First-principles data

Crystal  Space group  Case  Theory  Remark  Total spin moment per cell [μ_B]  Maximum atom-resolved spin moment [μ_B]
Cu2AlBS4  I-4, no. 82  Zn_Al center, 1 in 4  N12  doubtful: the moment doesn't fit the electron count, so bands are partly filled on this k-mesh  0.748  0.053
Ra2ZrSnO6  Fm-3m  neutral Zr vacancy, 40-atom cell  HSE12  -  4  0.311
Mg3Ga2Si3N8  P-4, no. 81  neutral Mg_Ga center (site 2 of 2), 32-atom cell  LDA  doubtful: the moment doesn't fit the electron count, so bands are partly filled on this k-mesh  0.779  0.061
Ruddlesden-Popper Sr2TiO4  -  Co_Ti center, 1 in 5  r²SCAN  -  0.999  0.734